Computed values

Compound & System & Method & CN_eff(Zr) & d$_{mean}$(Zr), bond length [Å] & CN_eff(O) & d$_{mean}$(O), bond length [Å] \\
\hline
monoclinic polymorph of ZrO$_{2}$ (space group P21/c) & coherent with the (101) plane of the polar phase at +1% biaxial strain, in its own most stable orientation & r2SCAN+rVV10 & 6.5 & 2.141 & 3.3 & 2.138 \\